adsorbate-free Mo(110), C atom (in CH3; bonded to 3 H, and to 3 Mo of the surface; one of 2 alike) of reacted InMe3 (split into CH3In (on Mo) and 2 × CH3 (on Mo)), areal coverage of 0.89 per square nanometer / r²SCAN+rVV10 (remark: other products may be lower) / shortest C–H bond length 1.11 Å / largest bonded C–H distance 1.12 Å / minimum adsorbate–substrate bond length d(C–Mo) 2.29 Å / maximum C–Mo bond distance to the substrate 2.44 Å / perpendicular height above the outermost heavy atom of the adsorbate-free substrate 1.8 Å
Mg at the Σ5 (210)[001] symmetric tilt grain boundary in fcc Ir, one solute atom per 0.83 nm² / GGA-PBEsol (remark: only its sign in r2SCAN was checked against measurements; the fracture surfaces are metastable) / free-surface minus interface segregation energy per solute atom (Rice-Wang, negative = embrittling), with the most stable site on either fracture surface -1.38 eV
amorphous In-Ga-Zn oxide (In:Ga:Zn = 1:1:2), O atom (bonded to 1 Ga and 2 Zn; 3.35 Å from the defect) at an O vacancy holding one H (charge -1; as H on metal; the missing O was bonded to 1 In, 1 Ga and 2 Zn; nearest metals Zn at 1.9 Å, Zn at 1.9 Å, In at 2.5 Å, Ga at 2.9 Å and In at 3.4 Å) / r²SCAN (remark: such values missed their lab check; a learned potential made the glass; it may ionize in a larger cell; metals trap two of the electrons, and in HSE06 such forms are almost never as stable as charge +1; includes a lasting rearrangement of the glass) / ¹⁷O C_Q -3.08 MHz / quadrupolar asymmetry 0.56
adsorbate-free Ru(0001), O atom (bonded to C, and to 2 Ru of the surface) of intact adsorbed benzaldehyde, areal coverage of 0.99 per square nanometer / RPBE ΔSCF on r²SCAN+rVV10 geometries (remark: its lab check passed, but had no case like this) / O 1s XPS peak position on a Fermi-referenced binding-energy scale calibrated with one measured line 530.55 eV
fcc Rh(111)/B/fcc Rh(111) junction with 12.4 B atoms per nm², bottom-up stacking order, aligned close-packed rows, the two electrodes twinned with respect to each other / PBEsol + Landauer transport (remark: the same calculation in r2SCAN missed its lab check on sharp joins of pure metals; an idealized interface) / area-specific resistance 0.688 fΩ m² / average probability of electron reflection 59.8 % / Landauer conductance per unit cross-sectional area 0.8703 ×10¹⁵ S/m²
LiIrGa2 [Fm-3m], (110) top surface, current in that plane and perpendicular to [1-10], single crystal with fully diffuse surfaces / r²SCAN + a Boltzmann size-effect model (remark: not checked against measurements; its bulk resistivity comes from a calculation that missed its lab check) / 295 K resistivity of a square nanowire, 5 nm × 5 nm cross-section 35.9 μΩ·cm / 295 K resistivity of a square nanowire, 10 nm × 10 nm cross-section 26.5 μΩ·cm / 295 K resistivity of a square nanowire, 20 nm × 20 nm cross-section 21.8 μΩ·cm
non-crystalline InGaZnO₄, O atom (bonded to 3 In and 1 Zn; 3.51 Å from the defect) at interstitial H (charge -1; as a hydroxyl; nearest metals In at 2.6 Å, Zn at 2.6 Å, Ga at 2.7 Å, In at 2.7 Å and In at 2.7 Å) / r²SCAN (remark: such values missed their lab check; a learned potential made the glass; metals trap two of the electrons, and in HSE06 such forms are almost never as stable as charge +1) / ¹⁷O C_Q -2.69 MHz / quadrupolar asymmetry 0.54
amorphous Al₂O₃ surface with an OH density of 7.2 nm⁻², 1-octanethiol adsorbed, A = 2.22 nm² per cell / transition-state theory on r²SCAN+rVV10 (remark: not checked against measurements; one patch of a glass that a learned potential made; the slab has a lower form) / activation energy of non-dissociative desorption at 250 °C (Arrhenius) 1.20 eV / log10 of the desorption prefactor of the molecularly adsorbed species in s⁻¹ at 250 °C 19.5 / log10[k_des,mol (s⁻¹)] at 150 °C 5.2 / log10[k_des,mol (s⁻¹)] at 250 °C 7.9 / log10[k_des,mol (s⁻¹)] at 350 °C 9.8 / log10[k_des,mol (s⁻¹)] at 450 °C 11.1
polar orthorhombic (Pca21) Hf0.5Zr0.5O2 with Co on 3.12% of the cation sites and compensating vacancies on 1.56% of the O sites, stress-free, one quasi-random Zr16Hf15CoO63 cell, uniform polarization reversal with the polar and spacer layers swapping roles / HSE06 on r²SCAN+rVV10 geometries / calculated energy gap (at the transition state) 4.56 eV
AlHF* → AlH* + F* on the Al-terminated Al₃Ti(110) surface / harmonic transition-state theory on rev-vdW-DF2 (remark: this method missed its lab check on barriers) / log10(k_f/s⁻¹) at 200 °C 7.6 / log10(k_f/s⁻¹) at 300 °C 8.6 / log10(k_f/s⁻¹) at 400 °C 9.3 / lg(k_rev/s⁻¹) at 300 °C, site-normalised, unit coverages 11.8
gas-phase reaction MoCp2 + SiH3OH → MoH(OSiH3)Cp2, second reactant: a molecular model of a lone silanol, in its smallest model; surface modeled: silica / ωB97X-D3(BJ) / internuclear distance R(H-O) of the ruptured bond in the reaction product 2.45 Å / product Mayer bond order for the broken hydrogen–oxygen bond 0.00 / distance between the newly bonded Mo and H atoms in the product 1.66 Å / MBO(Mo–H) for the new bond in the product 0.82 / distance between the newly bonded Mo and O atoms in the product 2.07 Å / MBO(Mo–O) for the new bond in the product 0.66
[Co(H₂O)₆]³⁺ + HO₂⁻ ⇌ [Co(HO₂)(H₂O)₅]²⁺ + H₂O in water, ligand, in any protonation state: peroxide / ωB97M-V/SMD//B3LYP-D4 with no outer waters (remark: this method missed its lab check; the method's mean absolute error on like measurements is 8.1 log units; a ligand is largely a radical, so the oxidation state is only formal) / log10 of the association constant at 25 °C 40.1 / standard Gibbs free energy change for the reaction at 25 °C -229.0 kJ/mol
monoclinic (P21/c) ZrO2 with Ga on 3.12% of the cation sites and Nb on 3.12% of the cation sites, stress-free, one quasi-random Zr30GaNbO64 cell / HSE06 on r²SCAN+rVV10 geometries (remark: not checked against measurements) / calculated energy gap (counting any defect levels) 4.59 eV
free pair of neutral nitrogen and indium atoms, ΔE = E_pair − ΣE_atom, lowest electronic state identified / scalar-relativistic Hartree-Fock (remark: not checked against measurements) / interaction energy at a separation of 0.45 Å 969.7 eV / interaction energy at a separation of 0.5 Å 718.7 eV / interaction energy at a separation of 0.6 Å 399.7 eV / interaction energy at a separation of 0.7 Å 231.5 eV / interaction energy at a separation of 0.8 Å 140.4 eV / interaction energy at a separation of 0.9 Å 88.10 eV
chlorine substituted for one ruthenium atom 4.2 Å beneath the CsCl-type RuSi(110) surface terminated by both ruthenium and silicon / BEEF-vdW on rescaled rev-vdW-DF2 geometries (remark: the same calculation in rev-vdW-DF2 missed its lab check on pure metals) / E_f(Cl_Ru) vs. HCl(g) − 0.5 H₂(g) and solid Ru 6.50 eV
m-HfO₂(1̄11)-supported Al_4 cluster (bare support), unreacted on the surface / HSE06+D3(BJ)//r²SCAN+rVV10 (remark: the same calculation in r2SCAN+rVV10 missed its lab check) / energy of the heaped or upright form less the flat-lying form 0.26 eV